ordered Ge<sub>0.5</sub>Sn<sub>0.25</sub>Si<sub>0.25</sub>O<sub>2</sub> in #1, 2/2 superlattice by DFT-PBEsol => mean bond length at the Sn site for 4-fold coordination 1.949 angstrom